First-principles data

monoclinic C2CsO6Y (C2/c, no. 15) was studied in DFT-HSE06, where its calculated electronic band gap equals 6.15 eV. Within DFT-HSE06, monoclinic S3TeZr2 (C2/m, no. 12) is found to have a calculated electronic band gap of 0.45 eV.